[HSE06] Ti₃Co₄Cu (space group R3̄m), neutral cobalt vacancy defect (next to 6 Co, 1 Cu and 7 Ti), 32-atom cell: D(E) averaged from about 0.4 eV below to about 0.4 eV above E_F = 0.324 states/eV per atom